With r2SCAN meta-GGA, we obtain for a Cd-on-Ga substitution in ordered In0.5Ga0.5S (I4/mcm) (sublattice concentration 1/8) an average DOS within approximately ±0.4 eV of the Fermi level of 0.194 states/eV per atom.
Calculations on a Sn-on-Ga substitution in Ir2ZnGa (Fm-3m) (sublattice concentration 1/8) with HSE06 hybrid DFT (remark: doubtful) yield an average DOS within approximately ±0.4 eV of the Fermi level of 0.197 states/eV per atom.
Calculations on a neutral Al vacancy defect in Ti3Ir2NiInAl2 (Amm2) (calculated in a cell of 27 atoms) with HSE06 hybrid DFT yield an average DOS within approximately ±0.4 eV of the Fermi level of 0.318 states/eV per atom.
Calculations on a neutral Al vacancy defect (site 2 of 4) in Rh2Ni5Al7 (P2/m) (calculated in a cell of 28 atoms) with SOGGA yield an average DOS within approximately ±0.4 eV of the Fermi level of 0.469 states/eV per atom.
With DFT (PBEsol), we obtain for Ga substituting for Ge in Ti3Ge (I4/mmm) (1 in 9) an average DOS within approximately ±0.4 eV of the Fermi level of 1.114 states/eV per atom.
Calculations on Ca2AgGa6Sn (C222) with HSE06 hybrid DFT yield an average DOS within approximately ±0.4 eV of the Fermi level of 0.192 states/eV per atom.
Calculations on a neutral Ru antisite on the Mg site in MgRuNiGa (Pmmm) (calculated in a cell of 32 atoms) with DFT (PBEsol) yield an average DOS within approximately ±0.4 eV of the Fermi level of 0.526 states/eV per atom, a spin polarisation of the electronic states near the Fermi level of -3.37 %, a total spin moment per cell of 1.708 μ_B and a highest spin moment of any atom of 1.003 μ_B.
With r2SCAN meta-GGA, we obtain for a neutral Rh vacancy defect (site 1 of 2) in BaRh3Ge2 (Imma) (calculated in a cell of 36 atoms) an average DOS within approximately ±0.4 eV of the Fermi level of 0.371 states/eV per atom.
With HISS, we obtain for a neutral C vacancy defect (site 1 of 6) in Ta3Nb2TiC6 (P1) (calculated in a cell of 24 atoms) an average DOS within approximately ±0.4 eV of the Fermi level of 0.250 states/eV per atom.
With r2SCAN meta-GGA, we obtain for a Si-on-C substitution in Zr3V3C (Fd-3m) (sublattice concentration 1/4) an average DOS within approximately ±0.4 eV of the Fermi level of 1.225 states/eV per atom.
With DFT (PBEsol), we obtain for a neutral Hf vacancy defect in HfFeIr2Co2Ga2 (P-4m2) (calculated in a cell of 32 atoms) an average DOS within approximately ±0.4 eV of the Fermi level of 0.640 states/eV per atom, a spin polarisation of the electronic states near the Fermi level of -37.52 %, a total spin moment per cell of 18.5 μ_B and a highest spin moment of any atom of 2.773 μ_B.
Calculations on a Co-on-Ni substitution in nickel trialuminide (Pmmm) (sublattice concentration 1/8) with BEEF-vdW yield an average DOS within approximately ±0.4 eV of the Fermi level of 0.428 states/eV per atom.
With DFT (PBEsol), we obtain for a Sb-on-Ge substitution in LaYGeSe (R3m) (sublattice concentration 1/7) an average DOS within approximately ±0.4 eV of the Fermi level of 0.285 states/eV per atom.
With HSE06 hybrid DFT, we obtain for a vanadium-on-Ti substitution (next to 8 Ru) in Ti3Nb2Ru6Al (Pmm2) (sublattice concentration 1/6) (remark: doubtful: the average over energy may be far from the value at the Fermi level itself, and can even change the other way) an average DOS within approximately ±0.4 eV of the Fermi level of 0.269 states/eV per atom.
Calculations on Co7NiB8 (Pm) with HSE06 hybrid DFT (remark: doubtful: the average over energy may be far from the value at the Fermi level itself, and can even change the other way) yield an average DOS within approximately ±0.4 eV of the Fermi level of 0.165 states/eV per atom.
With rVV10, we obtain for N substituting for S (site 6 of 6) in TaSn4S6Se4 (P3m1) (1 in 18) an average DOS within approximately ±0.4 eV of the Fermi level of 0.343 states/eV per atom.
With OFR2, we obtain for IrSn (P-3m1) an average DOS within approximately ±0.4 eV of the Fermi level of 0.426 states/eV per atom.
With optB88-vdW, we obtain for MoCo (Pmma) an average DOS within approximately ±0.4 eV of the Fermi level of 1.008 states/eV per atom.
With HSE06 hybrid DFT, we obtain for In3AlP4 (R-3m) an average DOS within approximately ±0.4 eV of the Fermi level of 0.366 states/eV per atom.
Calculations on MgZn3La4Sn4 (C2/m) with DFT (PBEsol) (remark: doubtful: it relaxed to a cell whose proportions differ from the given one's by over 8%) yield an average DOS within approximately ±0.4 eV of the Fermi level of 0.557 states/eV per atom, a Voigt–Reuss–Hill shear modulus of 33.71 GPa, an E_Hill of 85.05 GPa, a highest zone-center phonon frequency of the computed cell of 254.4 cm^-1, a ΔH_mix relative to MgLaSn (I4/mmm) and ZnLaSn (I4/mmm) of 4.536 meV per atom and a polycrystalline Poisson's ratio ν (Hill average) of 0.262.
With HSE06 hybrid DFT, we obtain for SnSi6C4Ge3 (P1) an average DOS within approximately ±0.4 eV of the Fermi level of 0.109 states/eV per atom.
With r²SCAN+rVV10+SOC, we obtain for Sn substituting for Ta (14-fold site) in Ta5Al3 (Fmmm) (1 in 20) an average DOS within approximately ±0.4 eV of the Fermi level of 0.426 states/eV per atom.
Calculations on a neutral Si vacancy (4-fold site) in CaNiSi3 (I4mm) (25-atom cell) with DFT-LDA yield an average DOS within approximately ±0.4 eV of the Fermi level of 0.334 states/eV per atom.
Calculations on Al substituting for Mg in MgNbGa2 (P4/mmm) (1 in 8) with SOGGA yield an average DOS within approximately ±0.4 eV of the Fermi level of 0.566 states/eV per atom.
Calculations on CdO (Fm-3m) with DFT (PBEsol) (remark: doubtful: the average over energy may be far from the value at the Fermi level itself, and can even change the other way) yield an average DOS within approximately ±0.4 eV of the Fermi level of 0.282 states/eV per atom.
With TM, we obtain for a Ge-on-Bi substitution in LaYBi2 (R-3m) (sublattice concentration 1/14) an average DOS within approximately ±0.4 eV of the Fermi level of 0.284 states/eV per atom.
Calculations on a neutral H interstitial in La10Ge3As3 (P31m) (48-atom cell) with HSE06 hybrid DFT yield an average DOS within approximately ±0.4 eV of the Fermi level of 0.706 states/eV per atom.
Calculations on Zr2Ta2AlC3 (P3m1) with optPBE-vdW yield an average DOS within approximately ±0.4 eV of the Fermi level of 0.340 states/eV per atom.
Calculations on a neutral Sc antisite on the La site in LaScAl4 (C2/m) (calculated in a cell of 36 atoms) with r2SCAN meta-GGA yield an average DOS within approximately ±0.4 eV of the Fermi level of 0.542 states/eV per atom.
With r2SCAN meta-GGA, we obtain for Y8As3Te4Se (R-3m) an average DOS within approximately ±0.4 eV of the Fermi level of 0.380 states/eV per atom.
With r2SCAN meta-GGA, we obtain for Sc2Se (P63/mmc) an average DOS within approximately ±0.4 eV of the Fermi level of 1.274 states/eV per atom.
Calculations on a neutral S antisite on the Se site (site 1 of 4) in NbWS2Se2 (Cm) (calculated in a cell of 24 atoms) with GFN1-xTB (tight binding) yield an average DOS within approximately ±0.4 eV of the Fermi level of 0.617 states/eV per atom.